DFT results

crystal; symmetry; system; theory; remark; result
H-occupied O vacancy in amorphous In-Si oxide with In:Si = 14:1; -; site average; HISS + transition-state theory with r²SCAN prefactors; "a learned potential made the glass; not checked against measurements; in r2SCAN it would probably ionise first at some sites"; "log10 of the hop rate (s⁻¹) for the lowest-barrier jump of metal-bound H to form a hydroxyl, charge state +1, 100 °C -2.6; log10 of the hop rate (s⁻¹) for the lowest-barrier jump of metal-bound H to form a hydroxyl, charge state +1, 250 °C 1.9; log10 of the hop rate (s⁻¹) for the lowest-barrier jump of metal-bound H to form a hydroxyl, charge state +1, 400 °C 4.4"
a-InGaZnO (In:Ga:Zn = 4:1:1); -; "O atom (bonded to 2 In and 1 Ga; 3.33 Å from the defect) at an O vacancy holding two H (charge 0; as two H on metals; the missing O was bonded to 3 In; nearest metals In at 2.1 Å, In at 2.2 Å, In at 2.2 Å, In at 3.0 Å and In at 3.4 Å)"; LAK on r²SCAN geometries; "such values missed their lab check; a learned potential made the glass"; C_Q (e²qQ/h) of ¹⁷O 5.53 MHz
Re; P63/mmc, hexagonal; freestanding 0.74-nm-diameter nanowire oriented along the [2-1-10] direction, 8-atom repeat unit; DFT-r2SCAN; "not checked against measurements; partly reconstructed from the ideal cut"; "energy ΔE above the bulk crystalline phase (T = 0 K) 1.779 eV per atom; effective surface energy γ_eff at 0 K (excess energy per nominal area) 3.57 J/m²"
bare GaN(10-10); -; intact adsorbed Ti(NMe2)4, coverage 1.01 per nm²; r²SCAN on r²SCAN+rVV10 geometries; partly dissociated, with a bond stretched by over 18%; vacuum level with the adsorbate relative to that of the adsorbate-free surface -1.46 eV
As substituting for Si at the coincidence interface of Si-terminated NiSi2(111) with Ta-terminated WC-type TaN(0001); -; one solute atom per 0.88 nm², matched at 7:12 surface cells, rotated by 10.9°, TaN strained by -1% and -1%; DFT-PBEsol; "the same calculation in r2SCAN missed its lab check; an idealized interface, with no sites tried inside the TaN; the conductor would break within itself first"; Rice-Wang change in work of separation per solute atom, solute on the TaN fracture surface (negative if embrittling) -1.98 eV
monoclinic ZrO2; -; defect pair of substitutional Y on the Zr site and substitutional Hf on the Zr site (Y_Zr–Hf_Zr), charge +1, spin 1, about C1 symmetry, nucleus: O with 2 Zr at 2.18 to 2.20 Å and 1 Y at 2.37 Å, with the most spin; r²SCAN on HSE06 geometries; -; "¹⁷O NQCC -12.6 MHz; site spin magnetisation (Voronoi-cell integration) 0.712 electrons"
diffusion of the pair of substitutional Ti and a vacancy on Al sites in bulk L12 Al3Sc; -; -; RPBE; "not checked against measurements; not relaxed in its magnetic state"; migration energy 1.01 eV
outdiffusion of atomic phosphorus at the nickel/silicon-terminated NiSi(111) surface; -; b < a < c, P coverage 1.3 nm⁻², from the lowest-energy site at 2.15–4.3 Å depth to that at ≤ 2.15 Å; RPBE on rescaled rev-vdW-DF2 geometries; "not checked against measurements; metastable, as a structure with a displaced host atom lies over 1 eV lower; the saddle leads to a state with a displaced host atom; not the effective barrier, as the route passes a lower minimum that would trap the atom"; E_TS − E_IS without zero-point energy 0.00 eV
S substituting for Co at the Σ9 (221)[1-10] symmetric tilt grain boundary in fluorite CoSi2; -; substituting for Co 0.6 Å from the boundary plane, one solute atom per 1.27 nm²; DFT-r2SCAN; not checked against measurements; E_seg vs. substitutional solute in bulk CoSi2 (E_seg < 0: segregation favored) 0.12 eV
H interstitial (H_i) near the interface, o-Hf0.5Zr0.5O2(100) on a-Al2O3; -; 6.5 Å from interface 1 on the orthorhombic Hf0.5Zr0.5O2 side, q = +1: bonded to 1 O, q = -1: bonded to 1 Hf and 1 Zr; DFT-HSE06; "one site in one model; a metastable level; the H stays a proton, with its electrons on the stack's own atoms; its depth differs with its charge; this method missed its lab check; includes rebonding"; "ε_vert(0 → +1) − E_VBM(orthorhombic Hf0.5Zr0.5O2) 4.12 eV; Franck-Condon shift in the final state of the 0 → +1 charge transition 1.24 eV; configuration coordinate displacement ΔQ for the +1/0 transition 7.3 amu^½ Å"
cubic Y2O3; Ia-3; Ge on Y's site next to a vacancy of O, in its lowest form at each charge; DFT-HSE06; not checked against measurements; "V_rel (q = +1, E_F = VBM) -6.1 Å^3; defect relaxation volume in charge state +1 at E_F = E_CBM -1.5 Å^3; minimum dE_f/dε over defect orientations for biaxial tensile strain in the (001) plane, q = +1, E_F at the VBM 13 meV/%; (dE_f/dε_∥)_max over orientations, (001) biaxial strain, tension positive, q = +1, E_F = E_VBM 82 meV/%; lowest slope of formation energy vs. tensile strain among defect orientations, uniaxial stress along [110], charge +1, Fermi level at the valence band maximum -16 meV/%; max. dE_f/dε over orientations (uniaxial stress ∥ [110], tensile ε > 0, q = +1, E_F = E_VBM) 56 meV/%"
Y transport along the (10-12)/[1-210] symmetric tilt grain boundary in hexagonal close-packed Ru; -; -; RPBE; the same calculation in r2SCAN missed its lab check; "activation energy for diffusion along [1-210] (including any defect formation energy) 3.27 eV; activation energy for diffusion along [10-1-1] (including any defect formation energy) 4.50 eV; minimum activation energy over directions, referenced to bulk diffusion -0.75 eV; ΔQ + E_seg for the direction of lowest activation energy, with ΔQ = Q_gb − Q_bulk -2.18 eV"
Mn substituting for Cu at the Σ5 (210)[001] symmetric tilt grain boundary in fcc Cu; -; one Mn atom per 0.14 nm² of boundary, pulled along its normal at 0 K with the lateral lattice held, 30-site bicrystal 3.6 Å across at its narrowest with boundaries 12 Å apart; RPBE; "not checked against measurements; too small to tell from the scatter between runs"; change in ideal tensile strength relative to the clean grain boundary 1.6 %
alpha-quartz SiO2; P3221, trigonal; defect pair of a vacancy on the O sublattice and substitutional Al on the Si site (V_O–Al_Si), overall spin moment 1 μB when the defect charge is 0, 0 μB when it is -1; HISS; "one charge is never the lowest (negative U); such values missed their lab check"; "energy released on relaxing charge state 0 from the equilibrium geometry of charge state -1 to its own 1.91 eV; dimensionless Huang–Rhys coupling constant S for the defect relaxing in charge state 0 from its charge -1 geometry 47; effective vibrational quantum ħΩ at charge 0 along the generalized coordinate Q between charge states 0 and -1 36 meV; energy released on relaxing charge state -1 from the equilibrium geometry of charge state 0 to its own 2.29 eV; dimensionless Huang–Rhys coupling constant S for the defect relaxing in charge state -1 from its charge 0 geometry 39; effective vibrational quantum ħΩ at charge -1 along the generalized coordinate Q between charge states 0 and -1 53 meV"
the aqueous cleavage of the Si-C bond of Si(OH)2F-CH2SiH3 (a cluster model of SiC or SiCO) by HF with H3O⁺; -; 3 further explicit waters, etchant at 1 mol/L, its parts already together, associative path; PBE0-D3(BJ)/SMD//B3LYP-D4; "this method missed its lab check; the change with temperature is unreliable"; lg(k/s⁻¹) per bond from Eyring theory at 80 °C and c(preassociated etchant) = 1 mol/L -11.3
monoclinic HfO2(001) on amorphous SiO2; -; "Si atom (bonded to 3 O at 1.68 to 1.71 Å and 1 Hf at 2.86 Å; 1.3 Å from the defect's centre; 0.6 Å into the amorphous SiO2 from the interface) at an O vacancy (charge -1; spin moment 1 μB; 0.6 Å into the amorphous SiO2 from the interface) in a stack"; PBEsol ΔSCF on HSE06 geometries; "atoms' shifts narrowly missed their lab check; one small model of the interface; the frozen core made Si's shifts 12% too large in test molecules"; "initial-state Si 2p CLS vs. the mean line of the defect-free a-SiO2 interior -1.35 eV; final-state term in ΔE_B(Si 2p), taking the interior mean of the defect-free amorphous SiO2 as zero -1.12 eV"
alpha-Al2O3; R-3c, rhombohedral; substitutional Ni on the Al site (Ni_Al), charge 0, spin 1/2, about C1 symmetry, nucleus: Ni with 6 O at 1.87 to 2.01 Å, part of the defect and with the most spin; r²SCAN on HSE06 geometries; "transition-metal guests' couplings missed their lab check; much of the isotropic part may be the PAW potential's error; the orbital term is left out, and may be large"; Fermi contact term for ⁶¹Ni 68.0 MHz
ordered ZnSe0.25S0.75; P-43m, cubic; substitutional Rh on the Zn site (Rh_Zn), chemically ordered alloy; DD-RSH-CAM; -; "zero-phonon line energy E_ZPL for capture of a hole by the defect with charge -1 2.62 eV; lattice reorganization energy λ (h⁺ capture, initial q = -1) 0.45 eV; average phonon energy for hole capture in charge state -1 23 meV; HR factor S, lower limit (h⁺ capture, charge state -1) 19.3; classical activation barrier to radiationless hole capture at a centre of charge -1 2.59 eV; photoluminescence peak energy for radiative recombination of a valence-band hole with the defect in charge state -1 2.17 eV"
distorted form of the adsorbate-free c-TaN(100) surface; -; "surface Ta atom (bonded to 4 N, and to O and C of the adsorbate; 0.5 Å below the adsorbate-free surface's top heavy atom; one of 2 alike) beside intact adsorbed CO2, adsorbed at a surface density of 0.65 × 10¹⁴ per cm²"; RPBE ΔSCF on r²SCAN+rVV10 geometries; "its lab check passed, but had no case like this; the thin slab distorts; the surface is metastable, as it has a lower form; the slab is probably too thin, so it may be 0.4 eV off; a bond of the surface opens"; Ta 4f7/2 chemical shift referenced to the substrate's own Ta 4f7/2 line -0.23 eV
AlN(10-10) passivated with one NH2 group on every outermost Al and one H atom on every outermost N; -; band of the N-H stretch of weakly hydrogen-bonded NH bonded to Al and Hf (one mode per cell) at the reacting site after the step N-H* + Hf(NEtMe)4 → N-Hf(NEtMe)3* + HNEtMe, cell area 0.9 nm²; DFT-PBEsol; "not checked against measurements; the product may have lower forms; rough, from few k-points"; absolute IR intensity A per cell (E ∥ surface, both directions summed) 12 km/mol
Ga substituting for Si near the Si3N4/Al0.25Ga0.75N interfaces on both polar faces; -; d = 1.9 Å into a-Si3N4 from the metal-polar (0001) Al0.25Ga0.75N interface (#1), 4 N nearest neighbours; HISS; "one site in one model; includes a wider rearrangement of the stack; involves a charge at which the stack's own anions bond to each other; the defect moves or rebonds away from this site; the same calculation in HSE06 missed its lab check"; ε(+1/-1) − E_VBM, Al0.25Ga0.75N 1.97 eV
C on Si's site with added H near the interface of nitrided SiO2 on the polar faces of 4H-SiC; -; nitrided SiO2/4H-SiC interface 1 (Si face, (0001)), 0.7 Å into the 4H-SiC; HISS; "one site in one model; shallow levels aren't counted; the passivant doesn't stay bonded at the defect"; "most stable defect charge state at the valence-band edge of 4H-SiC 1 e; equilibrium defect charge with E_F aligned to the bottom of the conduction band of 4H-SiC -1 e"
outer-sublayer N site substituted by C in suspended monolayer MoSi2N4; -; -; DFT-HSE06; "a carrier spreads over the cell; such sites, shapes and spins missed their lab check"; "overall spin moment when the charge is 0 1 μ_B; shortest C–Si interatomic distance at charge 0 1.76 Å; Bader charge of the C atom in charge state 0 -2.73 e"
SiC; F-43m, cubic; compressive loading in the [110] direction, uniaxial stress state; DFT-r2SCAN; "not checked against measurements; approximate; only a few wavevectors were tested"; "elastic-instability-limited theoretical strength (true stress) 97.9 GPa; compressive ε_eng at instability onset 13.7 %"
neutral Sn–O bond hydrolysis in Sn(OH)3–OSn(OH)3 (SnO2 cluster model) in water; -; hydrolysis in pure water, 6 additional explicit water molecules; r²SCAN-D4/SMD//B3LYP-D4; "this method missed its lab check; the change with temperature is unreliable; a structure keeps a stray imaginary mode; the metal has fewer neighbors than in many solids, so may react far more easily than its film; the metal may hold too few waters; ωB97M-V's barriers on metals are below measured ones; forms with a further bridge, which can be much lower, were left out"; "per-bond log10 TST rate (rate in s⁻¹) in water alone at T = 80 °C 4.3; per-bond log10 TST rate (rate in s⁻¹) in water alone at T = 160 °C 5.7"
IM2 along the aqueous-phase pathway for Si–N bond breaking by the H2PO4⁻ anion in the Si(NH2)F2-N(SiH3)2 cluster model of silicon nitride; -; "3 further explicit waters, etchant at 1 mol/L, associative path; at this point: adduct"; B3LYP-D4/C-PCM; -; "length of the Si–N bond to the leaving group 1.735 Å; new Si–O bond length 1.664 Å; angle between the newly formed bond and the leaving-group bond 124 degrees"
zircon-type ZrSiO4; -; diffusion of interstitial Ge, path: the lowest for long-range travel along one line, charge 0; DFT-r2SCAN; "a rival form or path lies close; not checked against measurements"; "activation energy for migration under hydrostatic strain, volume change -1.5% 0.342 eV; activation energy for migration under hydrostatic strain, volume change +1.5% 0.307 eV; hopping barrier for (001) biaxial strain of -2% 0.457 eV; hopping barrier for (001) biaxial strain of +2% 0.216 eV; migration energy at -1% strain under uniaxial stress along [100], most favorable orientation 0.363 eV; migration energy at +1% strain under uniaxial stress along [100], most favorable orientation 0.313 eV"
Al(CH3)2F on Al-terminated NiAl(100); -; -; optB88-vdW//rev-vdW-DF2; "the same calculation in rev-vdW-DF2 missed its lab check on binding energies; some starts fell apart, so it may be short-lived"; "ΔG_ads (harmonic approximation, 200 °C, 10 Pa) -0.62 eV; ΔG_ads (harmonic approximation, 300 °C, 10 Pa) -0.36 eV; ΔG_ads (harmonic approximation, 400 °C, 10 Pa) -0.10 eV"
amorphous ternary oxide containing gallium and zinc in a mole ratio of 1 to 1; -; "O atom (bonded to 3 Ga; 3.65 Å from the defect) at interstitial H (charge +1; as a hydroxyl; nearest metals Zn at 2.3 Å, Ga at 2.3 Å, Zn at 2.4 Å, Ga at 2.6 Å and Ga at 2.6 Å)"; LAK on r²SCAN geometries; "such values missed their lab check; a learned potential made the glass"; C_Q (e²qQ/h) of ¹⁷O 5.74 MHz
adsorbed HBr on bare Nb(110); -; 0.81 intact molecules per nm²; vdW-DF2; at best metastable, as a reacted form is lower in r2SCAN+rVV10; min. d(Br–Nb), adsorbate Br to surface Nb 3.10 Å
Si(100)-2×1 slab with the dangling bond of every dimer atom saturated by one H; -; reaction Si-H* + SiH2(NMe2)2 → Si-SiH2(NMe2)* + HNMe2 (ligand exchange on a hydrogen-ended surface), 1.18 nm² supercell; HSE06-D3(BJ)//r²SCAN+rVV10; its k-points omit Γ, so the gap may be too wide; "computed thin-slab band gap including surface states before the reaction 2.12 eV; highest occupied level of the slab relative to the vacuum level before the reaction -5.50 eV; E_LUMO − E_vac of the slab before reaction -3.38 eV; computed energy gap of the thin slab including surface states at the reaction's saddle point 1.89 eV; computed final-state band gap E_g of the thin slab (with surface states, without any gas-phase product) 2.12 eV; ε_HOMO of the product slab relative to the vacuum level after removal of any volatile product -5.25 eV"
F⁻-mediated splitting of SiF3-OSiH3 (SiO2 model cluster) at its Si–O bond under aqueous conditions; -; plus 2 explicit H2O, etchant conc. 1 M, proceeding associatively; ωB97M-V/C-PCM//B3LYP-D4; this method missed its lab check; G(product complex) − G(separated reactants) at 25 °C -38.2 kJ/mol